DFT results

## Ga<sub>2</sub>V<sub>3</sub>N in P4<sub>1</sub>32
r²SCAN+DMFT at 600 K with a fixed double counting results
magnetic ions' share of the states at the poorer edge of the gap by DMFT, taken as 0 if there is no gap or a wide band sets it: 0.00 %

## Ti<sub>4</sub>ScN<sub>5</sub> in R-3m, (10-17) facet
r²SCAN results
surface energy: 1.85 J/m²